Computed values

crystal; method; remark; result
MoO(NH₂)(OH)* → MoO(H₂O)(NH)* on the Mo/N-terminated β-Mo₂N(001) surface; harmonic transition-state theory on rev-vdW-DF2; this method missed its lab check on barriers; "log₁₀ of the forward rate constant kf (s⁻¹) at 200 °C 1.1; log₁₀ of the forward rate constant kf (s⁻¹) at 300 °C 3.3; log₁₀ of the forward rate constant kf (s⁻¹) at 400 °C 4.9; log₁₀ of the backward rate constant kb (s⁻¹) at 300 °C 8.5"
Cu on Te's site in free-standing monolayer 2H-MoTe2; dielectric-dependent range-separated hybrid r2SCAN; -; "stable charge state at midgap Fermi level 0.00 e; upper limit of the stable charge-state range 1 e; smallest stable q (signed) -1 e"